Calculated properties

vdW-DF3-opt2 gives a neutral $\mathrm{Sr_{i}}$ center in SnSr$_{2}$O$_{4}$ (Pbam) (28-atom cell, chemical potentials of the pure elements) (remark: doubtful: it includes the strain energy of another functional's geometry) an E$_{form}$ of 2.97 eV.
HSE06 gives a neutral $\mathrm{V_{Ag}}$ center (site 3 of 3) in Ga$_{4}$Zn$_{2}$Ag$_{5}$ (P$\bar{1}$) (33-atom cell, chemical potentials of the pure elements) (remark: doubtful: it includes the strain energy of another functional's geometry) an E$_{form}$ of 0.54 eV.
MACE-MPA-0 (machine-learned potential) gives a neutral O vacancy (2-fold site) in KLaTi2O6 (C2/m) (30-atom cell, from the pure elements) an E$_{form}$ of 5.76 eV.
PET-OMat-S+D3(BJ) (machine-learned potential) gives a neutral $\mathrm{V_{Zn}}$ center (next to 3 Se and 1 Te) in Zn$_{2}$Cd$_{4}$Se$_{5}$Te (Cm) (36-atom cell, chemical potentials of the pure elements) an E$_{form}$ of 2.60 eV.
r²SCAN+rVV10 predicts that a neutral $\mathrm{V_{Co}}$ center (site 2 of 5) in Co$_{7}$Ge (Pmm2) (32-atom cell, Ge-rich growth conditions) (remark: doubtful: it includes the strain energy of another functional's geometry) has an E$_{form}$ of 1.41 eV.
r2SCAN predicts that a neutral $\mathrm{V_{As}}$ center (site 1 of 2) in Ga$_{3}$NPAs (P3m1) (36-atom cell, chemical potentials of the pure elements) has an E$_{form}$ of 2.27 eV.
HSE06 predicts that a neutral $\mathrm{V_{Ti}}$ center in TiYMg$_{6}$ (P4/mmm) (32-atom cell, chemical potentials of the pure elements) (remark: doubtful: it includes the strain energy of another functional's geometry) has an E$_{form}$ of 0.66 eV.
r2SCAN predicts that a neutral Ba-on-Pt antisite (6-fold site) in Ba3Pt7Sn2 (C2/m) (36-atom cell, from the pure elements) has an E$_{form}$ of 2.28 eV.
WC gives a neutral Ni vacancy in SrNi2Si (Pmmn) (32-atom cell, from the pure elements) (remark: doubtful: it includes the strain energy of another functional's geometry) an E$_{form}$ of 1.27 eV.
PBEsol predicts that a neutral $\mathrm{V_{Ni}}$ center (next to 4 Mn, 4 Ni and 4 Pt) in Ni$_{7}$Pt$_{2}$FeMn$_{2}$ (Cmmm) (24-atom cell, chemical potentials of the pure elements) has an E$_{form}$ of 1.78 eV.
r2SCAN gives a neutral $\mathrm{Ga_{Ca}}$ center in Ga$_{7}$ZnCa$_{2}$ (P$\bar{4}$m2) (30-atom cell, chemical potentials of the pure elements) an E$_{form}$ of 2.92 eV.
SevenNet-0+D3(BJ) (machine-learned potential) predicts that a neutral $\mathrm{Li_{i}}$ center in TiZrBa$_{2}$O$_{6}$ (Fm$\bar{3}$m) (40-atom cell, chemical potentials of the pure elements) has an E$_{form}$ of 0.56 eV.
HSE06 gives a neutral C vacancy (next to 6 Nb) in Nb2WAlC2 (P63mc) (48-atom cell, from the pure elements) (remark: doubtful: it includes the strain energy of another functional's geometry) an E$_{form}$ of 1.53 eV.
HSE06 gives a neutral $\mathrm{V_{Ag}}$ center in AgLaSeTe (R$\bar{3}$m) (32-atom cell, chemical potentials of the pure elements) (remark: doubtful: it includes the strain energy of another functional's geometry) an E$_{form}$ of 1.14 eV.
MACE-MPA-0 (machine-learned potential) predicts that a neutral Hf vacancy in HfTiNi2Cu2Ga2 (P-4m2) (32-atom cell, from the pure elements) has an E$_{form}$ of 0.68 eV.
TPSS gives a neutral $\mathrm{V_{Te}}$ center (site 4 of 5) in Ge$_{6}$STe$_{5}$ (Pm) (24-atom cell, chemical potentials of the pure elements) (remark: doubtful) an E$_{form}$ of 1.50 eV.
SOGGA gives a neutral $\mathrm{V_{Ca}}$ center in SnPd$_{2}$Ca (P6$_{3}$/mmc) (32-atom cell, chemical potentials of the pure elements) (remark: doubtful: it includes the strain energy of another functional's geometry) an E$_{form}$ of 3.41 eV.
HSE06 predicts that a neutral $\mathrm{V_{N}}$ center (site 1 of 2) in Hf$_{4}$CN$_{3}$ (P4/mmm) (32-atom cell, chemical potentials of the pure elements) (remark: doubtful: it includes the strain energy of another functional's geometry) has an E$_{form}$ of 3.36 eV.
HSE06 predicts that a neutral $\mathrm{V_{O}}$ center in RhRuSr$_{2}$O$_{6}$ (R$\bar{3}$) (30-atom cell, chemical potentials of the pure elements) (remark: doubtful: it includes the strain energy of another functional's geometry) has an E$_{form}$ of 2.87 eV.
PBEsol predicts that a neutral Mg-on-La antisite in MgLa2Zn3Al4 (P-4m2) (30-atom cell, from the pure elements) has an E$_{form}$ of 2.72 eV.
LDA gives a neutral $\mathrm{V_{O}}$ center in Pb$_{2}$SrO$_{2}$Cl$_{2}$ (C2/m) (28-atom cell, chemical potentials of the pure elements) (remark: doubtful: it includes the strain energy of another functional's geometry) an E$_{form}$ of 4.34 eV.
HSE06 gives a neutral $\mathrm{Pd_{Zr}}$ center in PdZr$_{3}$Hf$_{3}$Sb$_{2}$ (P31m) (27-atom cell, chemical potentials of the pure elements) (remark: doubtful: it includes the strain energy of another functional's geometry) an E$_{form}$ of 1.37 eV.
PBEsol gives a neutral $\mathrm{Vac_{Ir}}$ center (site 1 of 2) in Ir$_{6}$MoV (P$\bar{6}$m2) (24-atom cell, chemical potentials of the pure elements) an E$_{form}$ of 2.99 eV.
r²SCAN+SOC gives a neutral Ge-on-Si antisite (next to 5 Pt, 2 Si and 1 Ti) in TiPt3Si3Ge (Pm) (32-atom cell, from the pure elements) (remark: doubtful: it includes the strain energy of another functional's geometry) an E$_{form}$ of 0.45 eV.